DFT results

## 3R-MoS2 in R3m, No. 160, 2D form, 1 layer
PBE+D3(BJ) results
electron affinity (EA): 4.10 eV
measured: MoS2 (P63/mmc): electron affinity 4 eV

## MgZnO2 in Cm, (010) surface, 4.9 Å film
LDA results
electron affinity (EA): 3.74 eV

## (11-20)-oriented As4CdGa4S surface in R3m, No. 160, 4.0 Å film
r2SCAN results
electron affinity (EA): 3.51 eV

## SiGe in C2/c, (001) surface, 4.8 Å film, hydrogen-capped
PBEsol results
electron affinity (EA): 3.08 eV

## LiAgCl2 in P4/mmm, (110) surface, 5.3 Å film
HSE06@PBE results
electron affinity (EA): 3.29 eV

## (11-20)-oriented GaInS3 surface in R3c, No. 161, 12.7 Å film
r2SCAN+D3(BJ) results
remark: doubtful: the cells may differ in a second way, such as a distortion that only some of them made, so their differences needn't come from the stated change
electron affinity (EA): 5.04 eV

## (010)-oriented CsInTe3 surface in P2_1/c, No. 14, 19.9 Å film
HSE06@PBE results
electron affinity (EA): 2.93 eV

## (11-20)-oriented ordered ZnSe0.2Te0.8 surface in R3m, No. 160, 6.4 Å film
r2SCAN results
electron affinity (EA): 3.55 eV

## ScInN2 in P4/mmm, (110) surface, 9.1 Å film
r2SCAN+rVV10 results
electron affinity (EA): 3.52 eV

## PtS2, neutral sulfur-on-platinum antisite defect in a sheet, 36-atom cell
revPBE results
electron affinity (EA): 4.60 eV

## 1T-S2Sn, 2D form, 1 layer
r2SCAN+rVV10 results
electron affinity (EA): 5.19 eV
measured: S2Sn (P-3m1): electron affinity 4.2 eV

## (100)-oriented ClCsO3 surface in Pmn2_1, No. 31, 9.8 Å film
HSE06@PBE results
electron affinity (EA): 0.84 eV